4H-silicon carbide, Mg–O defect pair (Mg_Si–O_i), most stable configuration of each charge state
functional: HSE06 hybrid DFT
remark: not checked against measurements
relaxation volume in charge state -2 with the Fermi level at the valence band maximum: 17.3 Å^3
Ω_rel for q = -2 with E_F at the conduction-band minimum: 16.6 Å^3
sensitivity of the defect formation energy to biaxial tensile strain in the (001) plane, charge state -2, electron chemical potential at the VBM: -442 meV/%
rate of change of the formation energy with uniaxial-stress tensile strain along [100], q = -2, Fermi energy at the valence band edge, lowest value over orientations: -266 meV/%
maximum strain derivative of the defect formation energy over orientations, uniaxial tension along [100], charge state -2, Fermi level at the VBM: -117 meV/%

monoclinic hafnium oxide, In–vacancy defect pair (In_Hf–v_O), most stable configuration of each charge state
functional: HSE06 hybrid DFT
remark: not checked against measurements
relaxation volume in charge state -1 with the Fermi level at the valence band maximum: 1.1 Å^3
Ω_rel for q = -1 with E_F at the conduction-band minimum: 1.0 Å^3
sensitivity of the defect formation energy to biaxial tensile strain in the (001) plane, charge state -1, electron chemical potential at the VBM: -19 meV/%
slope of defect formation energy vs. tensile strain, uniaxial stress along [100], charge -1, Fermi level at the valence band edge: -16 meV/%